With r2SCAN meta-GGA, we obtain for the dilute limit of Nb doping in Rh$_7$Ir$_3$ (C2/m) a solution energy of Nb relative to its pure element of -2.11 eV, an enthalpy of solution of Nb at saturation of 0.41 eV and a volume change per Nb solute atom of 3.6 Å³.
With r2SCAN meta-GGA, we obtain for the dilute limit of Nb doping in Hf$_3$BN$_2$ (Immm) a solution energy of Nb relative to its pure element of 0.73 eV, an enthalpy of solution of Nb at saturation of 1.00 eV and a volume change per Nb solute atom of -2.2 Å³.
Calculations on the dilute limit of Nb doping in YTa$_2$N$_4$ (Cmcm) with r2SCAN meta-GGA yield a solution energy of Nb relative to its pure element of -1.70 eV, an enthalpy of solution of Nb at saturation of -0.06 eV and a volume change per Nb solute atom of 0.6 Å³.
With r2SCAN meta-GGA, we obtain for the dilute limit of Nb doping in Hf$_2$SnN MAX phase a solution energy of Nb relative to its pure element of -0.22 eV, an enthalpy of solution of Nb at saturation of 0.17 eV and a volume change per Nb solute atom of -0.7 Å³.
With r2SCAN meta-GGA, we obtain for the dilute limit of Nb doping in HfTi$_5$N$_5$ (C2/m) a solution energy of Nb relative to its pure element of 0.29 eV, an enthalpy of solution of Nb at saturation of 0.29 eV and a volume change per Nb solute atom of 1.6 Å³.